First-principles data

Compound  Space group  expt.  Method  Calculated energy band gap [eV]
Ca₃Te₂  R3̄m, rhombohedral  -  DFT-HSE06  0.00
BaCuCrS₃  Cmcm, orthorhombic  -  DFT-HSE06  0.81
Bi4Mn3ScO12  C2  -  DFT-HSE06  2.22
RbNaZn₂Br₆  C2/c, monoclinic  -  DFT-HSE06  4.69
Mg₃₀MnCrO₃₂  P4/mmm, tetragonal  -  r2SCAN+U  1.58
CaAg₂SiF₈  P2/m, monoclinic  -  DFT-HSE06  4.07
Rb₂NaGaSb₂  Ibam, orthorhombic  -  r2SCAN+rVV10  0.96
Li3Ga(BO3)2  P-1  -  DFT-HSE06  6.20
RbV₅Te₈  C2/m, monoclinic  -  DFT-HSE06  0.00
Pd14SnTe  P4/mmm  -  DFT-HSE06  0.00
BiRhSbO₆  P3̄1c, trigonal  -  DFT-r2SCAN  0.00
Ba₂Re₆S₁₁  R3̄c, rhombohedral  -  DFT-HSE06  2.06
Th₃NH₅  C2/c, monoclinic  -  DFT-HSE06  0.00
RaTlBi  P3m1, trigonal  -  DFT-HSE06  0.87
RbSnS₃  P1̄, triclinic  -  DFT-HSE06  2.51
Cs₂PaBr₂Cl₄  C2/m, monoclinic  -  DFT-HSE06  3.34
CoSbS  P213  CoSbS (Pbca): band gap = 0.69 eV (thermal gap from high-temperature resistivity, Arrhenius fit of resistivity)  DFT-HSE06  1.40
Cs₂RbPuF₆  Fm3̄m, cubic  -  DFT-r2SCAN  1.46
Fe4O(PO4)2  P21/c  -  DFT-HSE06  3.18
PdIrO₄  P2/m, monoclinic  -  DFT-HSE06  0.00
CaEuAuAs  F4̄3m, cubic  -  DFT-HSE06  0.23
C4H2Cl2N4O2  C2/c  -  DFT-HSE06  3.50
Na₂UNpN₄  P2/m, monoclinic  -  DFT-HSE06  1.30
Ba₂Pt₇O₁₈  P1̄, triclinic  -  DFT-HSE06  0.68
Rb₂MgSnTe₄  I4̄2m, tetragonal  -  DFT-HSE06  1.76
Y₂NiSn₂  C2/m, monoclinic  -  DFT-HSE06  0.00
LaRhGe  I4₁md, tetragonal  -  DFT-r2SCAN  0.00
TlPuH₂Cl₈  P1̄, triclinic  -  DFT-HSE06  1.76
In3CrZr3S8  P21/m  -  DFT-HSE06  0.00
Cs₄CdCl₆  R3̄c, rhombohedral  -  DFT-HSE06  5.45
CsMgScTe₃  Cmcm, orthorhombic  -  r2SCAN+rVV10  1.44
SrMnO(BO₃)  Pnma, orthorhombic  -  DFT-HSE06  3.55